First-principles data

Formula, Space group, Functional, States at Fermi level with spin-orbit coupling [per eV per atom]
Ir2SnP, P21/c, DFT-r2SCAN, 0.03